Calculated properties

We ran r²SCAN on the (112) face of Mg2ZnMoN4 (I-42m) (outermost layer N, subsurface Mg2ZnMo and, on the other side, outermost layer 3 N, subsurface Mg2ZnMo) and found that its average surface formation energy is 1.59 J m-2, its occupied surface-state energy relative to the VBM is 0.52 eV and its mean tensile surface stress τ (in-plane average) is -1.5 N/m.
We ran r²SCAN on the (001) face of NiSi3P4 (I-42m) (outermost layer NiSi, subsurface 2 P and, on the other side, outermost layer 2 P, subsurface 2 Si) and found that its average surface formation energy is 1.11 J m-2 and its mean tensile surface stress τ (in-plane average) is 1.5 N/m.
When the (110) surface of La8Ir5Pd (I-4) (ending in Pd over Ir and, on the other side, ending in Ir over La) is calculated with r²SCAN, the average surface formation energy is 0.93 J m-2 and the mean tensile surface stress τ (in-plane average) is 0.2 N/m.
We ran r²SCAN on the (101) surface of PrMn2Si2 (I4/mmm) (ending in Pr over Mn and, on the other side, ending in Mn over Si) and found that its average surface formation energy is 1.63 J m-2 and its mean tensile surface stress τ (in-plane average) is 0.5 N/m.
We ran r²SCAN on the (100) face of CsCl-type SmZn (outermost layer Zn, subsurface Sm and, on the other side, outermost layer Sm, subsurface Zn) and found that its average surface formation energy is 1.25 J m-2 and its mean tensile surface stress τ (in-plane average) is 0.8 N/m.
When the (001) face of Y3ZnAl2 (P4/mmm) (outermost layer Zn, subsurface Y and, on the other side, outermost layer Y, subsurface Al, Y and Al) is calculated with r²SCAN, the average surface formation energy is 1.45 J m-2 and the mean tensile surface stress τ (in-plane average) is 1.1 N/m.
When the (001) face of HfNiCuSi2 (I-4m2) (outermost layer Si, subsurface Hf and, on the other side, outermost layer NiCu, subsurface Si) is calculated with r²SCAN, the average surface formation energy is 2.32 J m-2 and the mean tensile surface stress τ (in-plane average) is 2.4 N/m.
When the (001) surface of Ge3Si (P-4m2) (ending in Ge over Si and, on the other side, ending in Ge over Ge and Si) is calculated with r²SCAN, the average surface formation energy is 1.17 J m-2, the unoccupied surface-state depth (Ec − Ess) is 0.55 eV and the mean tensile surface stress τ (in-plane average) is 0.7 N/m.